Simulation summary

compound	symmetry	system	theory	remark	result	observed
Fe4 Mn1 Ni1	Amm2, No. 38	-	DFT-r2SCAN	doubtful	lowest zone-center optical phonon frequency (negative if imaginary) 121.5 cm-1	-
F4 Ge2 O1	Cc, No. 9	-	r²SCAN+rVV10	-	unit-cell edge length a 5.448 Å; lattice constant b 18.88 Å; unit cell dimension c 5.147 Å	-
Cd2 Mg1 S1 Te2	Cm, No. 8	Se incorporated on the Te sublattice (next to 2 Cd and 2 Mg), on 1 of 12 sublattice sites	DFT-r2SCAN	-	unit-cell edge length a 14.65 Å; lattice constant b 4.440 Å; unit cell dimension c 6.221 Å; average distance from the dopant site to its 4 nearest neighbors 2.645 Å; volume change per atom -1.226 %	-
HgAlSCl	P3m1	(11-20) surface, 5.4 Å film	r²SCAN+D3(BJ)-ATM	-	IP 6.69 eV	-
ordered Ga$_{0.875}$Al$_{0.125}$N	P3m1, No. 156	C incorporated on the N sublattice (site 6 of 8), doped with 4.17% carbon	DFT-HSE06	-	calculated energy gap between occupied and unoccupied states 0.000 eV	-
Co1 Ir1 Sc2	Fm$\bar{3}$m, No. 225	(110) slab, thickness t = 4.4 Å	BEEF-vdW	doubtful: the cells may be in different spin or electronic states, so their differences needn't come from the stated change	electronic density of states near the Fermi level (within about 0.2 eV) 0.668 states/eV per atom	-
Ba1 Pt3	C2/m, No. 12	-	DFT-r2SCAN	-	unit-cell edge length a 9.731 Å; lattice constant b 5.618 Å; unit cell dimension c 9.501 Å	-
Al1 Co2 Cu2	R$\bar{3}$m, No. 166	(10$\bar{1}$1) slab, thickness t = 6.6 Å	MACE-MPA-0 (machine-learned potential)	-	surface energy γ 1.56 J m-2	-
O2 Zr1	C2/m, No. 12	(110) slab, thickness t = 9.0 Å	DFT (LDA)	doubtful: it includes the strain energy of another functional's geometry	surface energy γ 0.90 J m-2	O2 Zr1 (monoclinic, P21/c): mean surface energy 1.9 J/m² (surface enthalpy, derived from calorimetric data)
Cd1 N2 Si1	Pna2$_1$, No. 33	(010) slab, thickness t = 16.7 Å	SevenNet-0 (machine-learned potential)	-	surface energy γ 1.51 J m-2	-
Au3 Ca2 Sr1	P4/mmm, No. 123	(101) slab, thickness t = 13.8 Å	MS-B86bl	doubtful: it includes the strain energy of another functional's geometry	surface energy γ 0.76 J m-2	-
ordered Ga$_{0.4}$Al$_{0.6}$P	C2, No. 5	(100) slab, thickness t = 17.3 Å	DFT-PBEsol	-	surface energy γ 1.53 J m-2	-